DFT results

According to PET-OMat-S (machine-learned potential), Co5Pd3 [C2/m] (uniaxial [010] strain of -4.5%) has an energy difference ΔE with respect to the unstrained lattice of 22.65 meV atom⁻¹ and a uniaxial stress (tension positive) of -13.67 GPa.
According to Stillinger-Weber (force field), CdZn3S2Te2 [P-4m2] (+1.6% biaxial strain in the (001) plane) has an energy difference ΔE with respect to the unstrained lattice of 3.861 meV atom⁻¹ and an average in-plane normal stress (+ tensile, − compressive) of 1.489 GPa.
At the CHGNet 0.3.0 (machine-learned potential) level, TiVCN [P4/mmm] (+3% uniaxial strain along [001], other dimensions held) shows an energy difference ΔE with respect to the unstrained lattice of 6.946 meV atom⁻¹ and a uniaxial stress (tension positive) of 7.125 GPa.
At the MACE-MPA-0 (machine-learned potential) level, CrFePtNi [Pmm2] (+1.5% biaxial strain in the (100) plane) shows an energy difference ΔE with respect to the unstrained lattice of 5.764 meV atom⁻¹ and an average in-plane normal stress (+ tensile, − compressive) of 4.732 GPa.